First-principles data

Compound & Space group & Method & Remark & Energy of a P2/c structure above this one [eV/atom] \\
\hline
monoclinic HfBr$_4$ & No. 15 & rev-vdW-DF2 & has imaginary modes & 0.000 \\